Co2IrAl3 (P4/mmm) | DFT (r2SCAN) | volumetric mass density: 8.964 g/cm^3 | mean nearest-neighbour distance: 2.484 Å | unit-cell parameter a: 2.905 Å | lattice parameter c: 8.585 Å | ⟨dNN⟩ (Ir site, 12-fold coordination): 2.684 Å
SrCaSi (P42/mmc) | DFT (PBEsol) (remark: without LO-TO splitting) | highest Γ-point phonon frequency: 227 cm^-1
LaBiO2Te (I4mm) | LDA (VWN) | electron effective mass: 0.16 m_e
HfMo2C3 (P-3m1) | SevenNet-l3i5 (machine-learned potential) | softest optical mode frequency at q = 0 (negative if unstable): 84.87 cm^-1
InGeTe (R-3m) | vdW-DF2 | E_f: -0.21 eV per atom
TaCuGaAl (Pmmm) | hybrid DFT (HSE06) | mean atomic volume: 14.7 Å³ per atom
Hf2Mo (I4/mmm), on the lattice of Nb2Mo | optB88-vdW | N(E) within ~0.2 eV of EF: 1.352 states/eV per atom | mean Fermi speed: 3.626 10⁵ m/s
Be2PN3 (Cmc21) | DFT (r2SCAN) | electron effective mass: 0.56 m_e
HfAu6Ga (P4/mmm) | DFT (r2SCAN) | E_f: -0.16 eV per atom
ScRh2NiB (P4/mmm) | TPSS (remark: doubtful: it includes the strain energy of another functional's geometry) | E_f: -0.69 eV per atom
lonsdaleite Si | hybrid DFT (HSE06) | softest optical mode frequency at q = 0 (negative if unstable): 108.0 cm^-1
CsK2Cu3As2 (R-3m), at 2 GPa | DFT (r2SCAN) | softest optical mode frequency at q = 0 (negative if unstable): 59.32 cm^-1